First-principles data

Compound	Symmetry	System	experimental value	Functional	Remark	Result
(202̄1)-oriented ordered ThMg₁.₅Cd₀.₅ surface	No. 194	-	-	r2SCAN+rVV10	-	surface formation energy 1.18 J/m2
(101)-oriented Sr₅Au₂O₈ surface	No. 139	-	-	r²SCAN	may be polar	surface formation energy 1.26 J/m2
Tb3Si2S8I	C2/c	-	-	r2SCAN+rVV10	-	formation energy -1.66 eV atom⁻¹
Bi₂SnS₄	No. 166	-	Bi2SnS4 (hexagonal): band gap 0.54 eV	HSE06+D3	-	calculated minimum direct energy gap 0.96 eV; calculated band gap in the presence of spin-orbit coupling 0.36 eV; ρ 6.45 g/cm³; signed distance to the hull of all other phases (positive above) 61 meV/atom
Cd₁₅Be₈AuO₂₄	No. 1	-	-	HSE	-	calculated energy band gap 1.61 eV
Sn5O6	P21/c	(100) surface	-	r2SCAN+rVV10	-	surface formation energy 0.31 J/m2
Sr₃Pd₂Cu	No. 62	-	-	r²SCAN	-	volume 27.8 Å^3/atom
Zn3SeS2	P3m1	-	-	r²SCAN	-	net magnetic moment μ 0.00 μB per atom
beta-Ga2Se3	Cc	interstitial Pd	-	r²SCAN	with the framework broken	binding energy of a single interstitial Pd atom -0.72 eV
Ag2MgSiS4	I-42m	-	-	HSE06 with spin-orbit coupling where it matters, at 300 K	-	HSE06 density-of-states hole mass mdh 2.97 m_e
Zr₃GaO	No. 63	-	-	r2SCAN+rVV10	-	formation energy -1.54 eV atom⁻¹
InI	No. 63	-	-	HSE	-	calculated energy band gap 1.62 eV